Simulation summary

## Zr in place of one Pt atom 4.6 Å below the Pt(111) surface
rev-vdW-DF2 results
height of the zirconium atom over the uppermost atoms of the pristine surface: -4.52 angstrom
off-site relaxation distance of zirconium: 0.05 angstrom
minimum Zr–Pt interatomic distance: 2.77 angstrom
AIM atomic charge q_Zr: 1.79 e
maximal displacement magnitude among host atoms: 0.08 angstrom